## Mg<sub>3</sub>WO<sub>6</sub> [P2<sub>1</sub>/c, #14]
HSE06 results
lattice constant a: 5.097 Å
lattice constant b: 5.287 Å
lattice constant c: 9.103 Å
density: 5.748 g/cm³
mean distance to the nearest neighbour: 1.944 Å
β of the conventional cell: 123.8 °

## In<sub>2</sub>Ga<sub>2</sub>N<sub>3</sub>As [R3m, #160], neutral N-site vacancy (V<sub>N</sub>) (next to 1 Ga and 3 In), calculated in a cell of 32 atoms
mTASK results
density of states within about 0.4 eV of the Fermi level: 0.106 states/eV per atom

## BaZrO<sub>3</sub> (barium zirconate) [R-3c, #167], (11-20) facet, 5.9 Å thick film
HISS results
electron affinity: 0.89 eV

## Co2TiO4 [Imma], neutral Ti-on-Co antisite (6-fold site), 28-atom cell
PBEsol+DMFT results
remark: not the ground state
largest lasting moment of a d shell in the paramagnet: 2.872 μB
largest instantaneous moment of a d shell: 2.904 μB

## rock-salt lead selenide, Pd on the Pb site (Pd<sub>Pb</sub>), substitution level 1/16
r2SCAN results
net spin moment of the cell: 2 μB
largest spin moment on one atom: 0.926 μB

## rock-salt hafnium nitride [Fm-3m, #225], Co on the Hf site (Co<sub>Hf</sub>), substitution level 1/16
r2SCAN-L results
remark: doubtful: it includes the strain energy of another functional's geometry
substitution energy: 4.29 eV

## RhCoZnSn [F-43m]
PBEsol+DMFT results
largest lasting moment of a d shell in the paramagnet: 0.357 μB
largest instantaneous moment of a d shell: 1.378 μB
mass enhancement of the quasiparticles: 1.527

## BeZnTe<sub>2</sub>, (010)-oriented slab, film thickness ca. 8 Å, Miller–Bravais indices {11-20} in the underlying hexagonal lattice
HISS results
calculated smallest direct gap: 3.489 eV